DFT results

1. amorphous-phase GeS$_2$, reaction Ge-S + H2S → Ge-SH + H-S of one molecule with one Ge-S bond, reacted state of a reactive Ge–S bond of 2.42 Å, one chosen for a low product, attacked Ge bound to 2 S, leaving S bound to 2 Ge, angle 89° to the bond: r²SCAN+rVV10 (remark: a learned potential made the glass; other bonds change too; the search may have missed a lower form) Bader charge of the attacked Ge 0.71 e, Bader charge of the leaving S -0.37 e, Bader charge of the molecule's S -0.41 e, Bader charge of the transferred H 0.04 e
2. amorphous-phase GeSe, reaction Ge-Ge + H2S → Ge-SH + H-Ge of one molecule with one Ge-Ge bond, at one 2.6 Å bond picked for a low transition state, with the attacked Ge bonded to 2 Se and 1 Ge, and the leaving Ge to 2 Se and 2 Ge at angles of 103°, 110° and 127° to the bond, at the transition state: r²SCAN+rVV10 (remark: a learned potential made the glass; other bonds change too) Bader charge of the attacked Ge 0.74 e, Bader charge of the leaving Ge 0.63 e, Bader charge of the molecule's S -0.27 e, Bader charge of the transferred H -0.02 e